Formula; Case; Method; Remark; Intrinsic-atomic-orbital (IAO) charge of O (ground state) [e]
a-Al2O3/β-Ga2O3(-201); "O atom (bonded to 3 Al at 1.73 to 1.86 Å; 2.4 Å from the defect's centre; 2.7 Å into the amorphous Al2O3 from the interface) at an O vacancy (charge 0; 4.4 Å into the amorphous Al2O3 from the interface) in a stack"; HSE06; "one small model of the interface; the glass has partly ordered"; -0.91
a-Hf0.5Zr0.5O2/a-SiO2 stack; "O atom (bonded to 3 Hf at 1.99 to 2.27 Å; 3.3 Å from the defect's centre; 4.3 Å into the amorphous Hf0.5Zr0.5O2 from the interface) at interstitial H (charge -2; spin moment 1 μB; 4.5 Å into the amorphous Hf0.5Zr0.5O2 from the interface) in a stack"; HSE06; "one small model of the interface; includes a wider rearrangement of the stack"; -0.73
Al2O3 on In-terminated InP(001); "O atom (bonded to 2 Al at 1.78 to 1.81 Å and 1 In at 2.15 Å; 4.8 Å from the defect's centre; 1.2 Å into the amorphous Al2O3 from the interface) at an In dangling bond (backed by two P and one O) (charge +1; 0.9 Å into the InP from the interface) in a stack"; HSE06; "one small model of the interface; includes a wider rearrangement of the stack"; -0.87
HfO2/SiO2 on Si0.5Ge0.5(001) strained to Si; "O atom (bonded to 1 Si at 1.61 Å and 1 Hf at 2.01 Å with an angle of 141°; 0.1 Å into the amorphous SiO2 from the SiO2/HfO2 interface nearest the channel's lower face) in a stack"; HSE06; "one small model of the interface; the alloy is an ordered stand-in"; -0.88
orthorhombic Hf0.5Zr0.5O2(100) on amorphous Al2O3; "added O atom (bonded to 1 O at 1.22 Å and 1 Al at 2.24 Å with an angle of 116°; 0.6 Å into the amorphous Al2O3 from the interface) at interstitial O (charge +2; spin moment 2 μB; 0.6 Å into the amorphous Al2O3 from the interface) in a stack"; HSE06; "one small model of the interface; the alloy is an ordered stand-in; a lower structure may be missing"; 0.14
SiO2 on strain-relaxed Si0.25Ge0.75(001); "O atom (bonded to 2 Si at 1.64 to 1.65 Å with an angle of 157°; 3.5 Å from the defect's centre; 1.8 Å into the amorphous SiO2 from the interface) at a Ge dangling bond (backed by two Ge and one Si) (charge 0; spin moment 1 μB; 0.5 Å into the Si0.25Ge0.75 from the interface) in a stack"; HSE06; "one small model of the interface; the alloy is an ordered stand-in"; -0.91
amorphous HfO2/monolayer WSe2 stack; "O atom (bonded to 3 Hf at 1.99 to 2.18 Å; 3.2 Å from the defect's centre; 6.3 Å into the amorphous HfO2 from the other interface) at an O vacancy (charge +2; 6.4 Å into the amorphous HfO2 from the interface) in a stack"; HSE06 on HSE06+D3(BJ) geometries; "one small model of the interface; includes a wider rearrangement of the stack; an unsure alignment; atoms move off their sites; the defect has rebonded away from its first site"; -0.74
a-HfO2/a-In3GaZn2O8 stack; "O atom (bonded to 1 O at 1.46 Å and 2 Hf at 2.19 to 2.32 Å; 2.7 Å from the defect's centre; 3.9 Å into the amorphous HfO2 from the interface) at interstitial O (charge 0; 2.8 Å into the amorphous HfO2 from the interface) in a stack"; HSE06; "one small model of the interface; includes a wider rearrangement of the stack; atoms move off their sites"; -0.46
(001)-oriented monoclinic HfO2 on amorphous SiO2; "O atom (bonded to 2 Si at 1.67 to 1.71 Å and 1 Hf at 2.79 Å; 5.0 Å from the defect's centre; 1.1 Å into the amorphous SiO2 from the interface) at an O vacancy (charge +2; 2.5 Å into the monoclinic HfO2 from the interface) in a stack"; HSE06; one small model of the interface; -0.92
Si4O5N2/Si(001) stack; "O atom (bonded to 3 Si at 1.73 to 1.80 Å; 0.2 Å from the defect's centre; 2.0 Å into the amorphous Si4O5N2 from the interface) at an N vacancy (charge +1; 1.9 Å into the amorphous Si4O5N2 from the interface) in a stack"; HSE06; "one small model of the interface; atoms move off their sites"; -0.82
SiO2/Si(001) under 1.5% biaxial compressive strain; "O atom (bonded to 2 Si at 1.60 to 1.71 Å with an angle of 140°; 3.0 Å from the defect's centre; 1.8 Å into the amorphous SiO2 from the interface) at interstitial O (charge -1; spin moment 1 μB; 4.1 Å into the amorphous SiO2 from the interface) in a stack"; HSE06; "one small model of the interface; includes a wider rearrangement of the stack; atoms move off their sites; a lower structure may be missing"; -0.94
a-Al2O3/a-InGaZnO4 stack; "O atom (bonded to 1 Ga at 1.97 Å, 1 Zn at 2.09 Å and 2 In at 2.11 to 2.45 Å; 1.2 Å from the defect's centre; 6.8 Å into the amorphous InGaZnO4 from the other interface) at an O vacancy (charge +2; 6.4 Å into the amorphous InGaZnO4 from the interface) in a stack"; HSE06; "one small model of the interface; includes a wider rearrangement of the stack; atoms move off their sites; the defect has rebonded away from its first site"; -0.90
SiO2 on Si0.75Ge0.25(110) pseudomorphic to Si; "O atom (bonded to 2 Si at 1.59 to 1.72 Å with an angle of 133°; 2.3 Å from the defect's centre; 1.2 Å into the amorphous SiO2 from the interface) at interstitial H (charge -1; 0.1 Å into the Si0.75Ge0.25 from the interface) in a stack"; HSE06; one small model of the interface; -0.95
Al2O3/Si(001) stack; "O atom (bonded to 3 Al at 1.79 to 1.98 Å; 2.0 Å from the defect's centre; 2.5 Å into the amorphous Al2O3 from the interface) at an O vacancy (charge +2; 3.8 Å into the amorphous Al2O3 from the interface) in a stack"; HSE06; "one small model of the interface; includes a wider rearrangement of the stack; an unsure alignment"; -0.89
Si(110)/SiO2/HfO2 stack; "O atom (bonded to 3 Hf at 2.00 to 2.43 Å; 2.7 Å from the defect's centre; 4.2 Å into the amorphous HfO2 from the SiO2/HfO2 interface nearest the channel's lower face) at an O vacancy (charge +2; 4.8 Å into the amorphous HfO2 from the SiO2/HfO2 interface nearest the channel's upper face) in a stack"; HSE06; "one small model of the interface; includes a wider rearrangement of the stack"; -0.79
a-HfO2/a-In2O3 stack; "O atom (bonded to 1 O at 1.44 Å, 2 Hf at 2.25 to 2.37 Å and 1 La at 2.47 Å; bonded to the added La; 2.4 Å into the amorphous HfO2 from the interface) at an O vacancy with 2 La in place of 2 Hf beside it (charge +2; 1.5 Å into the amorphous HfO2 from the interface) in a stack"; HSE06; "one small model of the interface; includes a wider rearrangement of the stack"; -0.41